Compound  Space group  System  Method  Result
Si  Ia3̄  biaxial ε_∥ = -1.6%, (001) plane  PBEsol  E(ε) − E(0) 5.491 meV per atom; average in-plane normal stress (+ tensile, − compressive) -3.149 GPa
zinc-blende Si₀.₅Ge₀.₅  -  [110] axis strained uniaxially by +2.25%  MS2  E(ε) − E(0) 5.333 meV per atom; uniaxial normal stress (compression negative) 3.419 GPa
ScZnRhO₄  Imma  biaxial ε_∥ = -0.75%, (100) plane  PBEsol  E(ε) − E(0) 0.964 meV per atom; average in-plane normal stress (+ tensile, − compressive) -1.843 GPa
Al₃P₂Sb  I4̄m2  +2% [001] uniaxial strain, lateral dimensions fixed  r2SCAN  E(ε) − E(0) 3.280 meV per atom; uniaxial normal stress (compression negative) 2.260 GPa
AuCuF₆  R3̄  under +1.5% shear between [0001] and [112̄0]  PET-MAD-S 1.6 (machine-learned potential)  E(ε) − E(0) 0.327 meV per atom; shear stress τ 0.463 GPa
Cd₅SSe₃Te  R3m  [112̄0] axis strained uniaxially by -1.2%  PET-MAD-S 1.6 (machine-learned potential)  E(ε) − E(0) 0.587 meV per atom; uniaxial normal stress (compression negative) -0.531 GPa
Zn₂Sn₂As₃Sb  C2  biaxial ε_∥ = -2.4%, (001) plane  PBEsol  E(ε) − E(0) 9.567 meV per atom; average in-plane normal stress (+ tensile, − compressive) -2.467 GPa
Sr₂SnI₆  C2/m  biaxial ε_∥ = +1.5%, (001) plane  PET-OMat-S+D3(BJ) (machine-learned potential)  E(ε) − E(0) 1.389 meV per atom; average in-plane normal stress (+ tensile, − compressive) 0.325 GPa